Calculated properties

MgO₂Zn (#186), neutral vacant Mg site (Va_Mg), 32-atom cell, μ_i = μ_i(pure element) / HSE06 (remark: doubtful: it includes the strain energy of another functional's geometry) / formation energy: 8.92 eV